{"compound": "Br1 Cl1 N2 Zr2", "system": "Ta replacing Zr (site 1 of 2) in a sheet, 1/8 substitution", "method": "PBE", "remark": "doubtful", "electron work function [eV]": 4.63}
{"compound": "titanium disulfide", "system": "neutral Ti vacancy in a sheet, 48 atoms per supercell", "method": "r2SCAN", "electron work function [eV]": 6.42}
{"compound": "B2 Nb1 Ta1", "space_group": "Amm2", "system": "(0 1 0) face, thickness t = 6.5 Å", "method": "PBEsol", "electron work function [eV]": 4.24}
{"compound": "Co", "system": "(001) film, about 12 Å thick", "method": "PW91", "electron work function [eV]": 4.69}